1T-SnS2, uniaxially strained by +1.6% along [11-20] by rev-vdW-DF2 → strain energy 1.850 meV/atom, axial stress under uniaxial loading (tensile positive) 1.649 GPa